With SevenNet-l3i5 (machine-learned potential), we obtain for a neutral Al-site vacancy (site 4 of 5) in Ga2Al5As4Sb3 in R3m (42 atoms per supercell, pure elements as reference) a formation energy E_f of 2.5 eV.

Calculations on a neutral Na-site vacancy in NaSr3TaO6 in R-3c (44 atoms per supercell, pure elements as reference) with vdW-DF2 (remark: doubtful: it includes the strain energy of another functional's geometry) yield a formation energy E_f of 3.2 eV.

Calculations on Ga substituting for Al (site 2 of 7) in InAl7As8 in R3m (1 in 21) with HSE06 yield a calculated largest gap near EF of 1.588 eV and a calculated electronic gap between occupied and empty levels of 1.588 eV.

With HSE06, we obtain for the (110) surface of GaAl2P3 in C2221 (d_slab = 15.5 Å) a specific surface energy of 1.7 J m-2.

With HSE06, we obtain for a neutral Zn-site vacancy (site 1 of 2) in CdZn3Te4 in Pmm2 (32 atoms per supercell, pure elements as reference) (remark: doubtful: it includes the strain energy of another functional's geometry) a formation energy E_f of 3.3 eV.

Calculations on a Cd-for-Al substitution in AlVO4 in F-43m (substituted fraction x = 1/8) with HSE06 yield a calculated largest gap near EF of 4.567 eV, a net spin magnetic moment per cell of 1 Bohr magnetons and a maximum local spin moment of 0.115 Bohr magnetons.

Calculations on the (001) surface of AgInSn3 in C2/m (d_slab = 5.8 Å) with v2-sregTM yield a calculated band gap Eg of 0.0 eV.

With HSE06, we obtain for Sr2Au3Al6 in P-62m (remark: doubtful: it includes the strain energy of another functional's geometry) an E_form of -0.5 eV/atom.

With MACE-MPA-0 (machine-learned potential), we obtain for CdZn4O5 in I-4 an elastic tensor component C44 of 54.98 GPa, a Voigt-Reuss-Hill Poisson ratio ν_VRH of 0.367, a polycrystalline longitudinal sound velocity of 5.360 km s⁻¹, an aggregate shear-wave velocity VS of 2.459 km s⁻¹ and a ΘD (elastic) of 349.0 K.

With rMS-RPBEl, we obtain for a neutral N-site vacancy (next to 1 Al and 3 Nb) in Nb3AlC2N2 in P3m1 (32 atoms per supercell, pure elements as reference) (remark: doubtful: it includes the strain energy of another functional's geometry) a formation energy E_f of 1.9 eV.

Calculations on A15 V3Pt with HSE03 yield a DOS near EF (about ±0.4 eV) of 0.856 states/eV per atom, a Voigt–Reuss–Hill shear modulus of 120.8 GPa, a VRH-averaged elastic modulus E of 311.6 GPa, an elastic tensor component C11 of 466.4 GPa, an elastic tensor component C12 of 136.5 GPa and an elastic tensor component C44 of 97.95 GPa.

Calculations on a Hf-for-Ru substitution in modified-fluorite RuO2 (substituted fraction x = 1/8) with r2SCAN+SOC yield a DOS near EF (about ±0.4 eV) of 0.556 states/eV per atom.